Computed values

Zn2NiSr3Sb4 [P-1]
functional: DFT (r2SCAN)
V/N: 28.1 Å3/atom

VRh2Ge [I4/mmm]
functional: DFT (r2SCAN)
ρ: 10.02 g cm⁻³
energy relative to competing phases: -16 meV atom⁻¹
cohesive energy: 5.39 eV per atom
N(EF): 0.76 per eV per atom

Na2CuO2 [Immm], start: HSE06
functional: spin-polarised G0W0 from HSE06
height of the lowest empty d state above the conduction band bottom from one-shot GW on top of HSE06: 1.09 eV

MoIn2O6 [Pbcn]
functional: DFT (r2SCAN)
ρ: 6.27 g cm⁻³
energy relative to competing phases: 34 meV atom⁻¹
cohesive energy: 4.99 eV per atom

AlCo2V3TiB12 [Imm2], compare: mixture
functional: RPBE
V0 (RPBE): 8.16 Å3/atom
RPBE formation energy: -0.580 eV per atom

Zr2P3NO13 [Cc]
functional: DFT (r2SCAN)
net magnetization: 0.00 μB per atom

CuRh(SO4)2 [C2/m], (11-1) surface
functional: DFT (r2SCAN)
E_vac − EF: 6.43 eV

Al3MnMg2 [Cmcm]
functional: DFT (r2SCAN)
ρ: 2.97 g cm⁻³
energy relative to competing phases: -2 meV atom⁻¹
cohesive energy: 3.05 eV per atom
N(EF): 0.30 per eV per atom

TaRuHfO7 [Pna21]
functional: r2SCAN+rVV10
V/N: 11.7 Å3/atom

VTiAgO5 [Pnma]
functional: DFT (r2SCAN)
calculated electronic band gap: 1.09 eV

Zr2HfC [Cm]
functional: DFT (r2SCAN)
V/N: 18.4 Å3/atom

InVO4 [Cmcm], (011) surface
functional: DFT (r2SCAN)
ionisation energy: 7.91 eV

Ti2FeSr2N5 [Immm], (1 0 5) slab
functional: DFT (r2SCAN)
surface energy per unit area: 1.10 J/m^2

SnSb2O7 [P21/c]
functional: r2SCAN+rVV10
ρ: 6.79 g cm⁻³
energy relative to competing phases: 47 meV atom⁻¹
cohesive energy: 4.48 eV per atom

TaYF8 [Pc]
functional: r2SCAN+rVV10
calculated Eg (direct): 5.92 eV

TiMo4Co3 [R-3m]
functional: DFT (r2SCAN)
ρ: 9.00 g cm⁻³
energy relative to competing phases: 130 meV atom⁻¹
cohesive energy: 5.15 eV per atom
N(EF): 0.62 per eV per atom